Simulation summary

| compound | symmetry | method | magnetic moment [μB/atom] |
|---|---|---|---|
| Mn3 Si1 | Fm-3m, #225 | LDA | 0.32 |
| Ir1 O8 Pt2 Ru1 | Immm, #71 | PBEsol | 0.00 |